DFT results

Compound & Symmetry & Method & Degree of flatness of the equilibrium particle shape & Largest {hkl} Wulff area fraction [%] & Area-weighted mean surface energy from the Wulff construction [J m⁻²] & Formation energy of a 5 nm nanoparticle [eV/atom] & Sphericity of the Wulff shape \\
\hline
orthorhombic CsPr₅Ru₉Ir₃Si₁₀Sb₂ & No. 25 & r2SCAN meta-GGA & 5.35 & 73 & 0.68 & -0.682 & 0.60 \\